Computed values

We ran HISS on Ti3Cu2(110) surface (No. 139) (4.3-Å-thick slab) (remark: doubtful: it includes the strain energy of another functional's geometry) and found that its E_surf is 1.86 J m⁻².
When a neutral Ta vacancy (site 5 of 7) in Ta13Mo3 (Amm2) (32-atom cell) is calculated with AM05, the density of states within about 0.4 eV of the Fermi energy is 1.098 states/eV per atom.
We ran r²SCAN+rVV10 on neutral N_i in MgRh2Ni (No. 119) (simulation box of 32 atoms) (remark: doubtful: the average over energy may be far from the value at the Fermi level itself, and can even change the other way) and found that its density of states within about 0.4 eV of the Fermi energy is 0.996 states/eV per atom.
We ran HSE06 on Cs4KH5(11-20) surface (No. 166) (8.6-Å-thick slab) and found that its slab thickness between the outermost nuclei is 6.782 Å and its shortest nearest-neighbor distance is 2.672 Å.
When a neutral Ti vacancy (site 1 of 3) in ScTi5Co6 (Immm) (24-atom cell) is calculated with r²SCAN, the density of states within about 0.4 eV of the Fermi energy is 0.442 states/eV per atom, the spin polarization near the Fermi level is 53.68 %, the total spin magnetic moment of the cell is 6.819 μB and the largest local spin magnetic moment μ_spin is 1.314 μB.
When the (11-20) surface of MgHg2ZnS4 (R3m) (10.1 Å film) is calculated with HSE06, the computed minimum direct energy gap is 2.297 eV.
When N_Se (next to 1 Sb and 2 Y) in K2YSbSe4 (No. 10) (1-in-16 replacement) is calculated with PBEsol, the energy of substitution is 2.73 eV.
When RuRh2Pt (No. 139) is calculated with PBEsol, the density of states within about 0.4 eV of the Fermi energy is 1.162 states/eV per atom.
When Co_Fe in Ru3FeGa2 (No. 123) (1-in-4 replacement) is calculated with r²SCAN, the largest local spin magnetic moment μ_spin is 3.142 μB.
We ran MACE-MPA-0 (machine-learned potential) on Zn_Al in MnAl2Si (No. 194) (1-in-16 replacement) and found that its energy of substitution is 0.42 eV.
We ran r²SCAN+SOC on a sheet of GeSbTe3 and found that its density of states within about 0.4 eV of the Fermi energy is 0.508 states/eV per atom.
When Ga substituting for Si (next to 3 Mo, 5 Si and 2 W) in W3MoGe2Si6 (C2/m) (1 in 18) is calculated with HSE06, the density of states within about 0.4 eV of the Fermi energy is 0.138 states/eV per atom.
When the (110) surface of NiTeO4 (Imma) (8.5 Å film) is calculated with HISS (remark: not the ground state; doubtful: it includes the strain energy of another functional's geometry), the E_surf is 1.53 J m⁻².
We ran r²SCAN on Au_Cu in Sc3Cu3SiGe2 (No. 157) (1-in-9 replacement) and found that its density of states within about 0.4 eV of the Fermi energy is 0.207 states/eV per atom.
When CdHg2SeTe2(100) surface (No. 36) (13.5-Å-thick slab) is calculated with HSE06 (remark: doubtful: it includes the strain energy of another functional's geometry), the E_surf is 0.10 J m⁻².
We ran TM on neutral V_Te in Mg2TeO5 (No. 15) (simulation box of 48 atoms) and found that its total spin magnetic moment of the cell is 6.003 μB and its largest local spin magnetic moment μ_spin is 0.986 μB.